We ran DD-PBE0 on HSE06 geometries on As_Ga in cubic GaP (charge -1, spin 1/2, about C3v symmetry, nucleus: P with 3 Ga at 2.33 to 2.35 Å and 1 As at 2.42 Å, 2.42 Å from the atom with the most spin, mean of 3 alike) (remark: a mean over unlike nuclei or directions; the isotropic part lacks core polarization) and found that its ³¹P Fermi contact hyperfine constant is 84.8 MHz and its b(³¹P) (A∥ = a + 2b) is 38.6 MHz.